{"formula": "α-cristobalite SiO₂ (101) with silanol number αOH = 4.9 nm⁻² (single silanols)", "case": "surface O atom (bonded to H and Si, and to Hf of the adsorbate; 0.1 Å above the adsorbate-free surface's top heavy atom) beside the adsorbed product of the step Si-O-H* + HfCl4 → Si-O-HfCl3* + HCl (earlier: SiCl4 binds at O-H and loses Cl as HCl, then H2O replaces the grafted group's Cl with OH, releasing HCl (three times)), coverage 0.61 × 10¹⁴ cm⁻²", "xc": "r²SCAN ΔSCF on r²SCAN+rVV10 geometries", "remark": "its lab check passed, but had no case like this; the product may have lower forms", "core-level O 1s binding energy (from the vacuum level of the adsorbate-free surface, calibrated to one measured line) [eV]": 539.37, "core-level O 1s binding-energy shift (relative to the substrate's own line) [eV]": 1.40, "initial-state part of the O 1s shift (relative to the substrate's own line) [eV]": 1.33, "final-state (screening) part of the O 1s shift (relative to the substrate's own line) [eV]": 0.07}
{"formula": "OH-terminated amorphous HfO₂ (6.7 OH nm⁻²)", "case": "O atom (bonded to C, and to Hf of the surface) of intact adsorbed benzaldehyde, coverage 0.84 × 10¹⁴ cm⁻²", "xc": "PBEsol ΔSCF on r²SCAN+rVV10 geometries", "remark": "its lab check passed, but had no case like this; one small patch, and a learned potential made the glass", "core-level O 1s binding energy (from the vacuum level of the adsorbate-free surface, calibrated to one measured line) [eV]": 537.10, "core-level O 1s binding-energy shift (relative to the substrate's own line) [eV]": 2.59}